Calculated properties

rutile TiO2 with 1 Sc for Ti and 1 F for O in 8 formula units, lowest arrangement found, stress-free, space group Imm2, the ideal rutile cell's axes a ≤ b, single domain at 0 K and fixed strain / r²SCAN+rVV10 with PBEsol's Born charges and ε∞ (remark: this method missed its lab check; undoped rutile TiO2 comes out much too soft) / average static dielectric constant: 100 / total (electronic + ionic) dielectric constant along a: 105 / static relative permittivity along the b axis: 105 / static εr along c: 89.9
4H-CSi, Ti interstitial defect, total magnetic moment 3 μB for q = +1 and 2 μB for q = 0 / DD-r²SCAN (remark: the spin is unsure; such barriers missed their lab check, and real ones can be far lower) / Marcus barrier height for electron trapping at the defect with charge +1: 0.04 eV
amorphous oxide of In and Zn in the atomic ratio 1:2, In atom (bonded to 5 O at 2.09 to 2.24 Å), defect-free quenched configuration #1 / LAK on r²SCAN geometries (remark: such values missed their lab check, which had only other elements; a learned potential made the glass) / ¹¹⁵In NQCC (C_Q): 217 MHz
polar orthorhombic (Pca21) Hf0.5Zr0.5O2 with Gd on 6.25% of the cation sites and compensating vacancies on 1.56% of the O sites, (001) film at -1% biaxial strain, one quasi-random Hf15Zr15Gd2O63 cell, uniform polarization reversal with oxygen crossing the cation planes, through Pbcm / DFT (LDA) (remark: not checked against measurements) / ferroelectric switching barrier: 143.4 meV per formula unit / ΔE(reversed − initial), same dopant site occupancy: 2.9 meV per formula unit / half of the polarisation reversal 2P_s along the c-axis: 66.4 μC/cm²
monoclinic O₂Zr in P2₁/c, N-for-O substitution, charge 0, spin 1/2, on the O site with 3 Zr at a mean 2.09 Å, about C1 symmetry, nucleus: N with 3 Zr at 2.12 to 2.20 Å, part of the defect and with the most spin / DD-PBE0 on HSE06 geometries (remark: this charge is never the stable one) / isotropic hyperfine parameter A_iso of ¹⁴N: 14.6 MHz / ¹⁴N anisotropic hyperfine constant b (A∥ = a + 2b): 35.7 MHz / CQ(¹⁴N): 6.56 MHz / atomic spin population (Voronoi partitioning): 0.841 electrons
amorphous sp²-bonded BN, reaction B-N + HF → B-F + H-N of one molecule with one B-N bond, at one 1.46 Å bond picked as typical, with the attacked B bonded to 3 N, and the leaving N to 3 B at angles of 121° and 129° to the bond / r²SCAN on r²SCAN+rVV10 geometries (remark: the same calculation in r2SCAN+rVV10 missed its lab check on reaction energies; the glass is a bond-switching model) / ΔEr with respect to the isolated gas molecule and the empty glass host (exothermic if < 0): -0.44 eV
InGaZnO₄ (amorphous, 6.9 surface OH per nm²), surface In atom (bonded to 4 O, and to F of the adsorbate; 1.4 Å below the adsorbate-free surface's top heavy atom) beside intact adsorbed SiF4, surface coverage 0.86 nm⁻² / PBEsol ΔSCF on r²SCAN+rVV10 geometries (remark: its lab check passed, but had no case like this; one small patch, and a learned potential made the glass; the surface is metastable, as it has a lower form; its calibration, in a metal, may not carry over; a bond of the surface opens) / indium 3d5/2 ionisation energy referred to the adsorbate-free surface's vacuum level after calibration against a single measured line: 449.87 eV
hexagonal InN in P6₃mc, T2-type planar fault (I3) lying on (0001) / DFT-r2SCAN (remark: not checked against measurements) / fault energy per unit area: 83.4 mJ/m² / unrelaxed fault energy: 85.1 mJ/m²